Simulation summary

Al(111) on TiSi2(010) (C54 structure) by r2SCAN+rVV10 => ideal work of separation 2.32 J/m², interfacial work of adhesion (bounded above by 2γ of the metal) 2.06 J/m², angle of contact 0 °, interfacial distance 1.60 Å
tetragonal InGaSb2(100) [zincblende (110)]/cubic GaP(110) by r2SCAN+rVV10 => ideal work of separation 0.72 J/m², minimum distance across the interface d_min 2.55 Å, interface dipole potential -0.40 eV
cubic GaN(110)/zinc-blende BeTe(110) by r2SCAN+rVV10 => ideal work of separation 1.04 J/m², minimum distance across the interface d_min 1.59 Å, interface dipole potential -1.21 eV
monoclinic Ni3Sn4(100)/cubic GaP(110) by r2SCAN+rVV10 (remark: this method failed a lab check: work of separation) => ideal work of separation 2.08 J/m²
orthorhombic AuSn4(010)/cubic TiRu(100) by r2SCAN+rVV10 => ideal work of separation 3.44 J/m², minimum distance across the interface d_min 2.71 Å, interfacial contact potential 0.37 eV
cubic Fe(110)/rhombohedral InBO3(10-11) by r2SCAN+rVV10 (remark: this method failed a lab check: work of separation) => ideal work of separation 1.83 J/m²
monoclinic YTaO4(001)/wurtzite-derived Zn2PN3(100) by r2SCAN+rVV10 => ideal work of separation 1.86 J/m², minimum distance across the interface d_min 1.93 Å, interface dipole potential 1.27 eV
tetragonal AgInSe2(101)/rhombohedral ZnPdF6(01-12) by r2SCAN+rVV10 => ideal work of separation 0.73 J/m², minimum distance across the interface d_min 2.05 Å, interface dipole potential -2.16 eV
cubic CoO(100)/tetragonal AlInAs2(001) [zincblende (100)] by r2SCAN+rVV10 => ideal work of separation 0.96 J/m², minimum distance across the interface d_min 2.22 Å, interface dipole potential -0.52 eV
cubic CdSe(110)/cubic BaSnO3(100) by r2SCAN+rVV10 => ideal work of separation 0.95 J/m², minimum distance across the interface d_min 2.29 Å, interface dipole potential 1.24 eV
HfSiO4(101) (zircon structure)–Re(0001) interface by r2SCAN+rVV10 (remark: this method failed a lab check: a work of adhesion's change between two substrates) => ideal work of separation 1.29 J/m², interfacial work of adhesion (bounded above by 2γ of the metal) 1.29 J/m², angle of contact 127 °
tetragonal CdZnTe2(100) [zincblende (110)]/tetragonal InGaSb2(112) [zincblende (110)], coincidence cell 3 by r2SCAN+rVV10 => work of separation W_sep 0.98 J/m², closest atomic contact across the interface 2.61 Å, interface dipole energy 0.16 eV
tetragonal TmOI(001)/monoclinic Ga2O3(100) by r2SCAN+rVV10 => ideal work of separation 0.28 J/m², minimum distance across the interface d_min 3.43 Å, interface dipole potential -0.15 eV
cubic CdS(100)/rock-salt NdN(100) by r2SCAN+rVV10 => ideal work of separation 1.06 J/m², minimum distance across the interface d_min 2.23 Å, interface dipole potential 1.22 eV
TiAl(101) on Si-ended RuSi(111) (caesium chloride structure) by r2SCAN+rVV10 (remark: this method failed its lab check) => ideal work of separation 3.13 J/m², interfacial work of adhesion (bounded above by 2γ of the metal) 3.13 J/m², angle of contact 58 °
hexagonal perovskite Ba5Ta4O15(0001)/tetragonal MnF2(101) by r2SCAN+rVV10 => ideal work of separation 0.51 J/m², minimum distance across the interface d_min 2.76 Å, interface dipole potential -0.55 eV
Fd-3m YNi2(100) on Fm-3m SrO(100) by r2SCAN+rVV10 (remark: this method failed a lab check: work of separation) => ideal work of separation 1.35 J/m²
orthorhombic HfGeTe4(010)/orthorhombic Sb2Se3(100) by r2SCAN+rVV10 => ideal work of separation 0.17 J/m², minimum distance across the interface d_min 3.19 Å, interface dipole potential 0.03 eV
tetragonal Zr9S2(001)/monoclinic ScTaO4(010) by r2SCAN+rVV10 (remark: this method failed a lab check: work of separation) => ideal work of separation 2.15 J/m²
tetragonal InGaP2(112) [zincblende (110)]/pyrochlore La2Zr2O7(110) by r2SCAN+rVV10 => ideal work of separation 0.85 J/m², minimum distance across the interface d_min 1.92 Å, interface dipole potential 1.58 eV
cubic NiMnSb(100)/rock-salt SrPo(100) by r2SCAN+rVV10 (remark: this method failed a lab check: work of separation) => ideal work of separation 1.10 J/m²
orthorhombic AlInN2(100) [wurtzite (11-20)]/cubic AlAs(110) by r2SCAN+rVV10 => ideal work of separation 1.57 J/m², minimum distance across the interface d_min 1.86 Å, interface dipole potential -0.72 eV
orthorhombic ZrGe2(010)/orthorhombic InS(010) by r2SCAN+rVV10 (remark: this method failed a lab check: work of separation) => ideal work of separation 2.11 J/m²
4H SiC(10-10) on R-3m RbHoO2(0001) by r2SCAN+rVV10 => ideal work of separation 0.45 J/m², minimum distance across the interface d_min 3.46 Å, interface dipole potential 3.48 eV